Computed values

Within PBEsol, TaNbRu2 (space group P4/mmm) (+2.25% biaxial strain in the (001) plane) is found to have a unit cell dimension a of 3.099 Å, a lattice parameter c of 6.598 Å, a density of 12.47 g/cm^3, a mean NN distance of 2.712 Å, a shortest Ta nearest-neighbour distance of 2.679 Å and a distance from Ta to its farthest first-shell neighbor of 2.679 Å. Experiment gives unstrained Y3Ni13B2 (P6/mmm) a = 4.942 Å (298 K). the yttrium nickel boride Y$_3$Ni$_{13}$B$_2$ (space group P6/mmm) (+1.5% equibiaxial strain in (0001)) was studied in PBEsol, where its unit cell dimension a equals 4.948 Å, its lattice parameter c equals 10.67 Å, its density equals 7.717 g/cm^3, its mean NN distance equals 2.306 Å, its shortest B nearest-neighbour distance equals 2.018 Å and its distance from B to its farthest first-shell neighbor equals 2.018 Å. Within PBEsol, ordered Mg$_{0.5}$Zn$_{0.5}$GeO$_3$ (space group Cm) is found to have a unit cell dimension a of 12.74 Å, a length of lattice vector b of 3.038 Å, a lattice parameter c of 5.800 Å, a density of 5.002 g/cm^3, a mean NN distance of 1.808 Å and a cell angle beta (conventional cell) of 101.8 deg. the iron copper zinc boride Fe$_6$CuZn$_5$B$_3$ (space group Cmcm) was studied in PBE, where its unit cell dimension a equals 2.681 Å, its length of lattice vector b equals 25.70 Å and its lattice parameter c equals 9.653 Å. Pb2SSe (space group P3m1) was studied in PBEsol, where its unit cell dimension a equals 4.140 Å, its lattice parameter c equals 7.396 Å, its density equals 7.946 g/cm^3 and its mean NN distance equals 2.974 Å. K5LiSe3 (space group P-62m) (at 2 GPa) was studied in PBE, where its unit cell dimension a equals 8.534 Å, its lattice parameter c equals 4.563 Å, its density equals 2.535 g/cm^3 and its mean NN distance equals 2.888 Å. In experiments on FePt2Ni (P4/mmm), a = 3.871, c = 3.635 Å (ferronickelplatinum) and the density is 15.39 g/cm³ (ferronickelplatinum, calculated from X-ray cell). FePt2Ni (space group P4/mmm) was studied in PBEsol, where its unit cell dimension a equals 3.810 Å, its lattice parameter c equals 3.631 Å, its density equals 15.90 g/cm^3 and its mean NN distance equals 2.632 Å. the Ca-Zn compound CaZn$_2$ (space group P6/mmm) was studied in r2SCAN, where its unit cell dimension a equals 4.436 Å, its lattice parameter c equals 3.794 Å, its density equals 4.387 g/cm^3, its mean NN distance equals 2.770 Å, its shortest Zn nearest-neighbour distance equals 2.561 Å and its distance from Zn to its farthest first-shell neighbor equals 2.561 Å. the vanadium platinum telluride VPtTe$_4$ (space group P2/m) (+2% equibiaxial strain in (001)) was studied in PBE+D3(BJ), where its unit cell dimension a equals 5.737 Å, its length of lattice vector b equals 3.906 Å, its lattice parameter c equals 6.690 Å, its density equals 8.380 g/cm^3, its mean NN distance equals 2.697 Å and its shortest V nearest-neighbour distance equals 2.684 Å. Within PBE+D3(BJ), TaSbSe$_5$ (space group Pm) (under 1 GPa pressure) is found to have a unit cell dimension a of 5.775 Å, a length of lattice vector b of 3.926 Å, a lattice parameter c of 8.932 Å, a density of 5.802 g/cm^3, a mean NN distance of 2.539 Å and a shortest Sb nearest-neighbour distance of 2.603 Å. Within PBE+U, the silver cobalt iron fluoride Ag$_2$CoFeF$_7$ (space group Ima2) is found to have a unit cell dimension a of 10.53 Å, a length of lattice vector b of 7.894 Å and a lattice parameter c of 7.456 Å. As measured, unstrained Cr2S3 (rhombohedral, R-3) has a = 5.939, c = 16.65 Å and a density of 3.92 g/cm³ (theoretical density). Within LDA, Cr2S3 (space group R-3) (+2.4% uniaxial strain along [0001]) is found to have a unit cell dimension a of 5.634 Å, a lattice parameter c of 16.34 Å, a density of 4.440 g/cm^3, a mean NN distance of 2.309 Å, a shortest Cr nearest-neighbour distance of 2.307 Å and a distance from Cr to its farthest first-shell neighbor of 2.336 Å. water (space group P4$_2$nm) (uniaxial strain ε = +2.4% along [001]) was studied in r2SCAN+D3(BJ) (remark: doubtful), where its unit cell dimension a equals 3.318 Å. Cd$_3$SbAs (space group Cmme) (under 1.5 GPa pressure) was studied in PBEsol, where its unit cell dimension a equals 8.162 Å, its length of lattice vector b equals 9.924 Å, its lattice parameter c equals 6.511 Å, its density equals 6.724 g/cm^3, its mean NN distance equals 2.733 Å and its shortest Cd nearest-neighbour distance equals 2.690 Å. Within PBE, PbCdH4 (space group P4/mmm) (at 2 GPa) is found to have a unit cell dimension a of 3.722 Å, a lattice parameter c of 5.323 Å, a density of 7.288 g/cm^3, a mean NN distance of 2.253 Å, a shortest H nearest-neighbour distance of 2.235 Å and a distance from H to its farthest first-shell neighbor of 2.847 Å. Within PBE+D3(BJ), ZnSnF6 (space group Pm) (+1% biaxial strain in the (100) plane) is found to have a unit cell dimension a of 4.179 Å, a length of lattice vector b of 5.721 Å, a lattice parameter c of 4.986 Å, a density of 4.583 g/cm^3, a mean NN distance of 1.952 Å and a shortest Sn nearest-neighbour distance of 1.970 Å.